{"compound": "a-Si₃N₄ with 4.3 NH₂/nm² and 4.3 NH/nm²", "system": "reaction N-H* + Si3H8 → N-SiH2(SiH3)* + SiH4, 1.16 nm² supercell, gas pressure 10 Pa", "method": "transition-state theory on ωB97M-V//r2SCAN+rVV10", "remark": "not checked against measurements; its edge-sharing tetrahedra may be unusually reactive; one patch of a glass that a learned potential made; other bonds change too; the slab has a lower form", "−k_B d ln k_des/d(1/T) of the gaseous product at 250 °C [eV]": 0.27, "log10 of the first-order rate constant for desorption of the gaseous product in s⁻¹ at 250 °C": 12.1}
{"compound": "OH-terminated 4H-SiC(0001) (one OH per surface Si atom)", "system": "reaction O-H* + HfCl4 → O-HfCl3* + HCl, 0.98 nm² supercell, gas pressure 10 Pa", "method": "transition-state theory on optB88-vdW//r2SCAN+rVV10", "remark": "not checked against measurements; on the hexagonally stacked one of this polytype's two terraces; with estimated vibrations", "−k_B d ln k_des/d(1/T) of the gaseous product at 250 °C [eV]": 0.34, "log10 of the first-order rate constant for desorption of the gaseous product in s⁻¹ at 250 °C": 11.4}
{"compound": "clean TiN (100) facet", "system": "reaction [CH3O]* + Ru(tmm)(CO)3 → [CH3O]Ru(tmm)(CO)2* + CO (Ru(tmm)(CO)3 = tricarbonyl(trimethylenemethane)ruthenium) at a full inhibitor layer of trimethoxy(propyl)silane (bound by Si(nPr)(OMe)3 → SiC5H13O2* + CH3O*; 1.7 per nm²), less one molecule per cell,, 1.78 nm² supercell, gas pressure 10 Pa", "method": "transition-state theory on r2SCAN+rVV10", "remark": "not checked against measurements; with estimated vibrations", "−k_B d ln k_des/d(1/T) of the gaseous product at 250 °C [eV]": 0.40, "lg(A/s⁻¹), desorption of the gaseous product, T = 250 °C": 15.8, "log10 of the first-order rate constant for desorption of the gaseous product in s⁻¹ at 250 °C": 11.9}
{"compound": "Cu₂O(100) with 5.6 bridging OH per 100 Å² (model for the native oxide on copper)", "system": "reaction O-H* + WF6 → O-WF5* + HF, 1.43 nm² supercell, gas pressure 10 Pa", "method": "transition-state theory on HSE06-D3(BJ)//r2SCAN+rVV10", "remark": "not checked against measurements", "−k_B d ln k_des/d(1/T) of the gaseous product at 250 °C [eV]": 0.48, "log10 of the first-order rate constant for desorption of the gaseous product in s⁻¹ at 250 °C": 11.0}
{"compound": "methylated amorphous SiO2 (a model of SiOCH), with 2.8 Si-CH3 and 1.4 OH per nm²", "system": "reaction O-H* + Ru(EtCp)(dmpd) → O-Ru(EtCp)* + Hdmpd (Ru(EtCp)(dmpd) = (2,4-dimethylpentadienyl)(ethylcyclopentadienyl)ruthenium) at a full inhibitor layer of (dimethylamino)trimethylsilane (bound by SiMe3(NMe2) + H* → SiC3H9* + C2H7N; 0.7 per nm²), 1.45 nm² cell, gas at 10 Pa", "method": "transition-state theory on optB88-vdW//r2SCAN+rVV10", "remark": "not checked against measurements; one patch of a glass that a learned potential made; the slab may have a lower form; with estimated vibrations", "−k_B d ln k_des/d(1/T) of the gaseous product at 250 °C [eV]": 1.66, "log10 of the first-order rate constant for desorption of the gaseous product in s⁻¹ at 250 °C": 3.7}
{"compound": "a-HfO₂ with a surface OH coverage of 6.7 per nm²", "system": "reaction O-H* + SiMe(NMe2)3 → O-SiMe(NMe2)2* + HNMe2 (SiMe(NMe2)3 = tris(dimethylamino)(methyl)silane), 1.19 nm² supercell, gas pressure 10 Pa", "method": "transition-state theory on ωB97M-V//r2SCAN+rVV10", "remark": "not checked against measurements; one patch of a glass that a learned potential made", "−k_B d ln k_des/d(1/T) of the gaseous product at 250 °C [eV]": 0.46, "log10 of the first-order rate constant for desorption of the gaseous product in s⁻¹ at 250 °C": 11.4}
{"compound": "amorphous Al2O3 with 7.2 F per nm²", "system": "reaction F* + aniline → NHPh* + HF, 1.11 nm² cell, gas at 10 Pa", "method": "transition-state theory on optB88-vdW//r2SCAN+rVV10", "remark": "not checked against measurements; one patch of a glass that a learned potential made; the slab has a lower form", "−k_B d ln k_des/d(1/T) of the gaseous product at 250 °C [eV]": 0.32, "log10 of the first-order rate constant for desorption of the gaseous product in s⁻¹ at 250 °C": 12.0}
{"compound": "H/Si₀.₅Ge₀.₅(100)-(2×1) (two H per dimer, one on each atom)", "system": "reaction Mo(CO)6 → Mo(CO)5* + CO, 1.22 nm² supercell, gas pressure 10 Pa", "method": "transition-state theory on r2SCAN+rVV10", "remark": "not checked against measurements; one random arrangement of the alloy", "−k_B d ln k_des/d(1/T) of the gaseous product at 250 °C [eV]": 0.11, "lg(A/s⁻¹), desorption of the gaseous product, T = 250 °C": 13.8, "log10 of the first-order rate constant for desorption of the gaseous product in s⁻¹ at 250 °C": 12.7}
{"compound": "hydroxylated monoclinic ZrO2(-111), with 4.5 bridging OH per nm²", "system": "reaction [C4H9S]* + Hf(NMe2)4 → NMe2* + [C4H9S]Hf(NMe2)3 (Hf(NMe2)4 = tetrakis(dimethylamido)hafnium) at a full inhibitor layer of butanethiol (bound by BuSH + OH* → C4H9S* + H2O; 3.0 per nm²), 1.33 nm² cell, gas at 10 Pa", "method": "transition-state theory on HSE06-D3(BJ)//r2SCAN+rVV10", "remark": "not checked against measurements; in the adsorbed product the ligand only bridges to the surface; with estimated vibrations", "−k_B d ln k_des/d(1/T) of the gaseous product at 250 °C [eV]": 1.44, "log10 of the first-order rate constant for desorption of the gaseous product in s⁻¹ at 250 °C": 10.6}
{"compound": "clean Ru(0001)", "system": "reaction CH3O3S* + H2 → MeSO3H + H* at a full inhibitor layer of methanesulfonic acid (bound by MeSO3H → CH3SO3* + ½ H2; 5.7 per nm²), 1.57 nm² supercell, gas pressure 10 Pa", "method": "transition-state theory on rev-vdW-DF2//r2SCAN+rVV10", "remark": "r2SCAN+rVV10 missed its lab check on layers' densities and losses; the reference surface relaxed to a lower form", "−k_B d ln k_des/d(1/T) of the gaseous product at 250 °C [eV]": 0.91, "log10 of the first-order rate constant for desorption of the gaseous product in s⁻¹ at 250 °C": 10.0}
{"compound": "a-Ta₂O₅ with a surface OH coverage of 4.7 per nm²", "system": "reaction O-H* + Ru(acac)3 → O-Ru(acac)2* + Hacac (Ru(acac)3 = tris(acetylacetonato)ruthenium), 1.27 nm² supercell, gas pressure 10 Pa", "method": "transition-state theory on HSE06-D3(BJ)//r2SCAN+rVV10", "remark": "not checked against measurements; one patch of a glass that a learned potential made; the slab has a lower form", "−k_B d ln k_des/d(1/T) of the gaseous product at 250 °C [eV]": 1.59, "log10 of the first-order rate constant for desorption of the gaseous product in s⁻¹ at 250 °C": 3.0}
{"compound": "clean Mo(110)", "system": "reaction C6H9* + H2 → hexyne + H* at a full inhibitor layer of 3-hexyne (bound by hexyne → C6H9* + ½ H2; 3.3 per nm²), 1.54 nm² supercell, gas pressure 10 Pa", "method": "transition-state theory on rev-vdW-DF2//r2SCAN+rVV10", "remark": "r2SCAN+rVV10 missed its lab check on layers' densities and losses; the reference surface relaxed to a lower form", "−k_B d ln k_des/d(1/T) of the gaseous product at 250 °C [eV]": 2.65, "log10 of the first-order rate constant for desorption of the gaseous product in s⁻¹ at 250 °C": -5.1}
{"compound": "a-TiO₂ with a surface OH coverage of 4.1 per nm²", "system": "reaction [C2H5O]* + MoO2Cl2 → Cl* + [C2H5O]MoO2Cl at a full inhibitor layer of ethanol (bound by EtOH + OH* → C2H5O* + H2O; 4.1 per nm²), 1.46 nm² supercell, gas pressure 10 Pa", "method": "transition-state theory on r2SCAN+rVV10", "remark": "not checked against measurements; in the adsorbed product the ligand only bridges to the surface; one patch of a glass that a learned potential made; with estimated vibrations", "−k_B d ln k_des/d(1/T) of the gaseous product at 400 °C [eV]": 1.05, "lg(A/s⁻¹), desorption of the gaseous product, T = 400 °C": 19.1, "log10 of the first-order rate constant for desorption of the gaseous product in s⁻¹ at 400 °C": 11.2}
{"compound": "clean W(110)", "system": "reaction CHO2* → H* + CO2 at a full inhibitor layer of HCOOH (bound by HCOOH → CHO2* + ½ H2; 7.4 per nm²), 1.48 nm² of surface per supercell", "method": "transition-state theory on optB88-vdW//r2SCAN+rVV10", "remark": "r2SCAN+rVV10 missed its lab check on layers' densities and losses", "−k_B d ln k_des/d(1/T) of the gaseous product at 250 °C [eV]": 1.24, "log10 of the first-order rate constant for desorption of the gaseous product in s⁻¹ at 250 °C": 5.1}
{"compound": "amorphous InGaZnO4 with 6.9 OH per nm²", "system": "reaction O-H* + Ru(EtCp)2 → O-Ru(EtCp)* + EtCpH (Ru(EtCp)2 = bis(ethylcyclopentadienyl)ruthenium), 1.16 nm² cell, gas at 10 Pa", "method": "transition-state theory on rev-vdW-DF2//r2SCAN+rVV10", "remark": "not checked against measurements; one patch of a glass that a learned potential made; the slab has a lower form", "−k_B d ln k_des/d(1/T) of the gaseous product at 250 °C [eV]": 1.54, "log10 of the first-order rate constant for desorption of the gaseous product in s⁻¹ at 250 °C": 4.5}
{"compound": "AlN(0001) with a mixed 3:1 NH₂:NH₃ termination, one group on every top Al atom", "system": "reaction Ru(chd)(CO)3 → Ru(chd)(CO)2* + CO (Ru(chd)(CO)3 = tricarbonyl(1,3-cyclohexadiene)ruthenium), 1.00 nm² supercell, gas pressure 10 Pa", "method": "transition-state theory on optB88-vdW//r2SCAN+rVV10", "remark": "not checked against measurements; the polar slab has an unscreened field", "−k_B d ln k_des/d(1/T) of the gaseous product at 250 °C [eV]": 0.16, "log10 of the first-order rate constant for desorption of the gaseous product in s⁻¹ at 250 °C": 12.6}
{"compound": "amorphous WO3 with 4.1 OH per nm² (a model of tungsten's native oxide), carrying the product of O-H* + MoO2Cl2 → O-MoO2Cl* + HCl", "system": "reaction MoO2Cl* + H2 → MoHO2* + HCl, 1.46 nm² supercell, gas pressure 10 Pa", "method": "transition-state theory on HSE06-D3(BJ)//r2SCAN+rVV10", "remark": "not checked against measurements; one patch of a glass that a learned potential made; the precursor's own reaction is doubtful", "−k_B d ln k_des/d(1/T) of the gaseous product at 250 °C [eV]": 0.21, "log10 of the first-order rate constant for desorption of the gaseous product in s⁻¹ at 250 °C": 12.5}
{"compound": "amorphous MoO3 with 4.1 OH per nm² (a model of molybdenum's native oxide)", "system": "reaction OH* + AcOH → OAc* + H2O (AcOH = acetic acid), 1.46 nm² cell, gas at 10 Pa", "method": "transition-state theory on r2SCAN+rVV10", "remark": "not checked against measurements; one patch of a glass that a learned potential made", "−k_B d ln k_des/d(1/T) of the gaseous product at 250 °C [eV]": 0.52, "lg(A/s⁻¹), desorption of the gaseous product, T = 250 °C": 16.6, "log10 of the first-order rate constant for desorption of the gaseous product in s⁻¹ at 250 °C": 11.6}